{"compound": "tetragonal CoGe₂IrMn₂Ti₂", "space_group": "No. 115", "system": "Fe-for-Co substitution (Fe_{Co}), 1-in-4 replacement", "method": "DFT (PBEsol)", "near-Fermi-level density of states (DOS, window half-width ≈ 0.4 eV) [states/eV per atom]": 0.607}
{"compound": "BaAu2SnSb", "space_group": "I-4m2", "system": "neutral Sb vacancy, 25-atom cell, from the pure elements", "method": "HSE06 hybrid DFT", "remark": "doubtful: it includes the strain energy of another functional's geometry", "formation energy E_f [eV]": 1.02}
{"compound": "orthorhombic PtSSi(100)", "space_group": "No. 29", "system": "8.6 Å thick film", "method": "DFT (PBEsol)", "mean nearest-neighbor separation [Å]": 2.213, "geometric slab thickness excluding atomic radii [Å]": 7.159, "shortest nearest-neighbor distance [Å]": 2.147}
{"compound": "tetragonal ordered Hf₀.₅Zr₀.₅NbSn", "space_group": "No. 107", "system": "neutral vacant Hf site (Va_{Hf}), 30-atom host supercell", "method": "r2SCAN meta-GGA", "mean radial displacement of the defect's first coordination shell (positive outward) [Å]": -0.131, "displacement d_max of the most displaced host atom [Å]": 0.160}
{"compound": "rhombohedral ordered In₀.₂Ga₀.₈As₀.₆Sb₀.₄(11-20)", "space_group": "No. 160", "system": "6.3 Å thick film", "method": "HSE06 hybrid DFT", "VBM depth below vacuum [eV]": 5.19}
{"compound": "orthorhombic Al₈IrPt₂Rh₅", "space_group": "No. 69", "method": "r2SCAN meta-GGA", "enthalpy of formation [eV per atom]": -1.10}
{"compound": "rhombohedral CGe₄(11-20)", "space_group": "No. 166", "system": "3.7 Å thick film", "method": "HSE06 hybrid DFT", "calculated bandgap energy [eV]": 0.00}
{"compound": "Y3Sc5C2N2S4", "space_group": "Cm", "method": "HSE06 hybrid DFT", "calculated bandgap energy [eV]": 0.00}
{"compound": "trigonal La₃LuO₉Y₂", "space_group": "No. 156", "system": "neutral vacant La site (Va_{La}) (site 2 of 3), 30-site supercell, all Δμ = 0 relative to the elemental phases", "method": "PET-OMat-S (machine-learned potential)", "formation energy E_f [eV]": 10.83}
{"compound": "tetragonal AsCaNi₄P₂", "space_group": "No. 123", "system": "neutral antisite P on the As sublattice (P_{As}), 32-site supercell, all Δμ = 0 relative to the elemental phases", "method": "DFT (PBEsol)", "formation energy E_f [eV]": -0.84}
{"compound": "Fr2PtTe2", "space_group": "Immm", "system": "neutral Pt vacancy, 35-atom cell, from the pure elements", "method": "DFT (PBEsol)", "remark": "doubtful", "formation energy E_f [eV]": 2.01}
{"compound": "Al5P3As2", "space_group": "Cm", "method": "DFT-LDA", "calculated largest energy gap near the Fermi level [eV]": 1.436, "calculated highest occupied to lowest unoccupied eigenvalue gap [eV]": 1.436}
{"compound": "orthorhombic CLiNS(010)", "space_group": "No. 62", "system": "9.1 Å thick film", "method": "vdW-DF3-opt2", "remark": "doubtful: it includes the strain energy of another functional's geometry", "γ_surf [J m-2]": 0.26}
{"compound": "orthorhombic osmium(IV) chloride", "space_group": "No. 65", "system": "neutral vacant Cl site (Va_{Cl}) (1-fold site), 30-atom host supercell", "method": "HISS", "remark": "doubtful", "calculated largest energy gap near the Fermi level [eV]": 1.878}
{"compound": "monoclinic Hf₄PtS₁₀", "space_group": "No. 12", "method": "rVV10", "remark": "without LO-TO splitting", "highest phonon wavenumber at q = 0 (without LO–TO splitting) [cm^-1]": 330}
{"compound": "tetragonal ordered Mg₀.₅Cd₀.₂₅Zn₀.₂₅Se", "space_group": "No. 121", "method": "DD-r2SCANH", "calculated largest energy gap near the Fermi level [eV]": 3.326, "calculated highest occupied to lowest unoccupied eigenvalue gap [eV]": 3.326}
{"compound": "hexagonal Al₃La₃RhSn₂", "space_group": "No. 189", "method": "DFT (PBEsol)", "enthalpy of formation [eV per atom]": -0.73}
{"compound": "orthorhombic iron monoboride(100)", "space_group": "No. 63", "system": "8.5 Å thick film", "method": "MS-B86bl", "net magnetization [μB per atom]": 0.84}
{"compound": "trigonal In₂Te", "space_group": "No. 164", "method": "mBEEF", "near-Fermi-level density of states (DOS, window half-width ≈ 0.4 eV) [states/eV per atom]": 0.300}
{"compound": "V5B2P", "space_group": "I4/mcm", "system": "neutral V-on-P antisite, 32-atom cell", "method": "r2SCAN meta-GGA", "near-Fermi-level density of states (DOS, window half-width ≈ 0.4 eV) [states/eV per atom]": 0.453}
{"compound": "TiCu2Ge", "space_group": "P4/mmm", "system": "neutral Ti vacancy, 32-atom cell, from the pure elements", "method": "DFT (PBEsol)", "formation energy E_f [eV]": 2.52}
{"compound": "orthorhombic Au₂BaGeTe₄(010)", "space_group": "No. 23", "system": "7.9 Å thick film", "method": "PBEsol+D3(BJ)", "remark": "doubtful: it includes the strain energy of another functional's geometry", "γ_surf [J m-2]": 0.48}
{"compound": "chalcopyrite magnesium germanium diphosphide", "system": "Ag-for-Mg substitution (Ag_{Mg}), with 10% silver", "method": "HSE06 hybrid DFT", "calculated largest energy gap near the Fermi level [eV]": 1.333, "calculated highest occupied to lowest unoccupied eigenvalue gap [eV]": 0.233, "net spin magnetization integrated over the cell [μB]": 1, "maximum atom-resolved spin moment [μB]": 0.136, "measured": "undoped MgGeP2 (sphalerite, F-43m): band gap = 2.0 eV"}
{"compound": "Au3Sn2Bi2", "space_group": "C2/m", "system": "(110) surface, 8.1 Å film", "method": "r2SCAN meta-GGA", "WF [eV]": 4.11}
{"compound": "hexagonal Al₃FeSi₂Zr₃", "space_group": "No. 189", "method": "r2SCAN meta-GGA", "volume per atom [Å³/atom]": 16.5}
{"compound": "tetragonal C₃HfNbTi", "space_group": "No. 107", "method": "DFT (PBEsol)", "volume per atom [Å³/atom]": 11.1}
{"compound": "WVS2Se2", "space_group": "P1", "system": "Bi substituting for S (site 4 of 4), 1 in 8", "method": "rVV10", "remark": "doubtful: the cells may differ in a second way, such as a distortion that only some of them made, so their differences needn't come from the stated change", "near-Fermi-level density of states (DOS, window half-width ≈ 0.4 eV) [states/eV per atom]": 0.597}
{"compound": "monoclinic Ag₆Al₂Cu₃In", "space_group": "No. 12", "method": "MACE-MPA-0 (machine-learned potential)", "Voigt–Reuss–Hill shear modulus [GPa]": 26.48, "Hill-averaged Young's modulus [GPa]": 72.52, "largest normal-mode wavenumber at the simulation cell's Brillouin-zone center [cm^-1]": 228.4, "excess enthalpy over a mechanical mixture of P4/mmm Ag₂CuAl and P4/mmm Ag₂CuIn [meV atom⁻¹]": 7.495, "Voigt-Reuss-Hill Poisson ratio ν_VRH": 0.369, "polycrystalline P-wave velocity [km s⁻¹]": 3.858}
{"compound": "Hf2ZrAl", "space_group": "P4/mmm", "system": "Pb substituting for Al, 1 in 8", "method": "r2SCAN-L", "near-Fermi-level density of states (DOS, window half-width ≈ 0.4 eV) [states/eV per atom]": 0.882}
{"compound": "CaNiCN", "space_group": "P4/nmm", "system": "(100) surface, 10.3 Å film", "method": "r2SCAN+rVV10", "WF [eV]": 3.04}
{"compound": "Ca5Pt2", "space_group": "C2/c", "system": "(001) surface, 11.2 Å film", "method": "HSE06 hybrid DFT", "near-Fermi-level density of states (DOS, window half-width ≈ 0.2 eV) [states/eV per atom]": 0.411}
{"compound": "rhombohedral Li₂Na₂PbSb₂(0001)", "space_group": "No. 166", "system": "8.4 Å thick film", "method": "HSE06 hybrid DFT", "conduction band minimum below the vacuum level [eV]": 1.68}